## Zr2Nb3SiCN3 (Cm)
GGA-PBEsol results
remark: doubtful: the cell and its end members may not have kept one structure
mixing energy relative to Zr2Nb3C2N3 and Zr2Nb3Si2N3 in the Cm structure: 157.0 meV/atom